Calculated properties

formula	symmetry	system	method	remark	result	observed
Nb3In	Pm-3n, cubic	substitutional Au impurity at the Nb site, 1 in 24	DFT (r2SCAN)	-	unit cell dimension a 5.304 Å; average bond length at the dopant site (14 nearest neighbors) 3.107 Å; change in average atomic volume -0.134 %	-
YScCSe	R3m, rhombohedral	-	hybrid DFT (HSE06)	-	computed largest E_g near the Fermi energy 0.756 eV; computed gap between the highest occupied and lowest unoccupied levels 0.756 eV	-
rubidium tin trichloride	P2_1/m, monoclinic	-	hybrid DFT (HSE06)	-	computed band gap 3.85 eV	-
ScIn2AlN4	I-4	(100) surface, 4.8 Å film	DFT (r2SCAN)	-	EA 3.63 eV	-
ordered CaMg0.5Zn1.5	P6_3/mmc, hexagonal	substitutional Ag impurity at the Mg site, 1 in 6	DFT (r2SCAN)	-	substitution energy -0.30 eV	-
ZrNiAuAl	P-6m2, hexagonal	-	hybrid DFT (HSE06)	-	electronic density of states near the Fermi level (within about 0.4 eV) 0.336 states/eV per atom	-
Cd2SeTe	I-42d	(110) surface, 6.7 Å film	HSEsol	-	computed smallest valence-to-conduction band gap at the same k-point 2.176 eV	-
Sr2GeNAs	P21/m	(010) surface, 3.9 Å film	mBEEF	-	EA 2.81 eV	-
alpha-VIr	Cmmm	-	DFT-PBEsol	-	enthalpy of formation -0.53 eV/atom	-
chalcopyrite copper indium sulfide	-	substitutional As impurity at the In site, 1 in 8	hybrid DFT (HSE06)	-	computed largest E_g near the Fermi energy 1.146 eV; computed gap between the highest occupied and lowest unoccupied levels 1.146 eV	undoped CuInS2 (chalcopyrite, I-42d): band gap = 1.53 eV
WCoPt(110) slab	Imm2, orthorhombic	10.9 Å film	r²SCAN+rVV10	-	WF 5.26 eV	-
Pd4Cu3Sn2	C2/m, monoclinic	-	PET-MAD-S 1.6 (machine-learned potential)	-	bulk modulus B_0 126 GPa	-
Ti2Te3	R-3	As substituting for Te, 1 in 18	r²SCAN+SOC	-	electronic density of states near the Fermi level (within about 0.4 eV) 0.708 states/eV per atom	-
Sr2MnNi3Ge4	C222, orthorhombic	substitutional Zn impurity at the Ni site (5-fold site), 1 in 9	optPBE-vdW	-	electronic density of states near the Fermi level (within about 0.4 eV) 0.613 states/eV per atom; spin polarization ratio near the Fermi energy 0.98 %; total spin moment m_s of the cell 8.012 Bohr magnetons; largest single-site spin moment (m_max) 3.030 Bohr magnetons	-
V3GeO8	Immm, orthorhombic	-	DFT (r2SCAN)	-	crystal density 5.037 g/cm³; ⟨d_NN⟩ 1.886 Å; unit cell dimension a 5.927 Å; b-axis lattice constant 6.260 Å; cell parameter along the c axis 6.280 Å; mean nearest-neighbour (NN) distance of germanium for a coordination number of 6 1.896 Å	-
Au2Ag3	Fdd2, orthorhombic	-	r²SCAN+SOC	-	electronic density of states near the Fermi level (within about 0.2 eV) 0.271 states/eV per atom	-
CsP2H3O6	P-1, triclinic	-	hybrid DFT (HSE06)	-	computed largest E_g near the Fermi energy 7.084 eV; computed gap between the highest occupied and lowest unoccupied levels 7.084 eV	-
Ru2PtAl3	Cmmm	(100) surface, 8.4 Å film	optPBE-vdW	doubtful: it includes the strain energy of another functional's geometry	γ_surf 2.24 J/m2	-
Mn2RuAl5	Imm2	-	PET-OMat-S (machine-learned potential)	-	cell volume per atom 13.5 Å3/atom	-
ordered AgCd2In0.5Ga0.5Se4	Amm2, orthorhombic	-	DFT (r2SCAN)	-	conduction-band effective mass 0.09 m₀	-
ordered La2Ni2GeAs0.5P0.5	Imm2, orthorhombic	-	BEEF-vdW	doubtful: it includes the strain energy of another functional's geometry	enthalpy of formation -0.92 eV/atom	-
Sc5GeTe4(100) slab	I4/m, tetragonal	9.1 Å film	optPBE-vdW	-	WF 3.52 eV	-
ordered In0.75Ga0.25Te(11-20) slab	R-3m, rhombohedral	10.7 Å film	hybrid DFT (HSE06)	-	WF 4.40 eV	-
Ru2PO5	I4_1/amd, tetragonal	-	MACE-MPA-0 (machine-learned potential)	-	enthalpy of formation -1.33 eV/atom	-